DFT results

Calculations on the reaction MoHCp(CO)3* + O* → MoH(CO)3* + cyclo[CH(O)CHCHCHCH]* on Mo(110) with r2SCAN+rVV10//rev-vdW-DF2 (remark: the same calculation in rev-vdW-DF2 missed its lab check; only an estimate, as no saddle converged) yield an activation barrier from the separately adsorbed reactants of 3.18 eV.
Calculations on Zr in an interstitial position (Zrᵢ) in diamond cubic Si (Fd-3m, #227) (charge +1, spin 3/2, about Td symmetry, nucleus: Si with 4 Si at 2.35 to 2.36 Å, 8.06 Å from the atom with the most spin, mean of 24 alike) with r2SCAN on HSE06 geometries (remark: the isotropic part lacks core polarization) yield an isotropic ²⁹Si hyperfine coupling a of -2.33 MHz and an axial ²⁹Si hyperfine coupling b (A∥ = a + 2b) of -0.07 MHz.
With r2SCAN ΔSCF on r2SCAN+rVV10 geometries, we obtain for an F atom (in F4W; bonded to W, and to Al of the surface) of reacted WF6 (split into F4W (on Al and O) and 2 × F (on Al)) on clean α-Al₂O₃(0001) (at a coverage of 0.73/nm²) (remark: not checked against measurements; other products may be lower) a core-level F 1s binding-energy shift (relative to F bonded to W in gaseous WF6) of -2.00 eV, an initial-state part of the F 1s shift (relative to F bonded to W in gaseous WF6) of -1.41 eV and a final-state (screening) part of the F 1s shift (relative to F bonded to W in gaseous WF6) of -0.59 eV.
With DFT-HSE06, we obtain for an amorphous SiO₂ layer between (110)-oriented molybdenum electrodes with an added O coverage of 1.8 nm⁻² (IF1) (remark: one small model of the interface; this method failed its lab check) an electron barrier from the Fermi level to the oxide's CBM of 3.04 eV.
With r2SCAN+rVV10, we obtain for the band of the Ge-H stretch of GeH bonded to three Ge (3 modes per cell) at the reacting site after the step O-H* + HfCl4 → O-HfCl3* + HCl on Ge(100)-(2×1) with 0.5 ML OH and 0.5 ML H (one of each on every dimer, OH all on one side of the row) (simulation cell of 1.3 nm²) (remark: the product may have lower forms) a harmonic wavenumber (intensity-weighted mean) of 2100 cm-1, an anharmonic wavenumber (Morse estimate) of 2021 cm-1 and a harmonic wavenumber with D in place of H of 1495 cm-1.
Calculations on Al in place of one Ta atom 1.3 Å below the Al-terminated Al3Ta(110) surface with rev-vdW-DF2 yield a height of Al above the clean surface's top atoms of -0.71 Å, a displacement of Al from the lattice site of 0.55 Å, a distance from Al to the nearest Al of 2.73 Å, a Bader charge of Al of 0.04 e and a largest displacement of a host atom of 0.21 Å.
With ωB97M-V//ωB97X-D3(BJ), we obtain for the gas-phase dissociation ZnMe(NSi2H6)⁺ → ZnMe + NSi2H6⁺ (rearranged) (remark: not checked against measurements) a dissociation energy at 0 K of 1.10 eV.
With scalar-relativistic ωB97M-V, we obtain for the Al–As pair (neutral atoms, isolated) (lowest unrestricted SCF solution located) (remark: unlike r2SCAN's) a net number of unpaired spins (0.3 Å apart) of 0.00 and a net number of unpaired spins (0.35 Å apart) of 0.00.